| compound | space group | method | DOS within ~0.4 eV of EF [states/eV per atom] |
|---|---|---|---|
| WMoAs₂I₂ | Pm | PBE+D3(BJ) | 0.431 |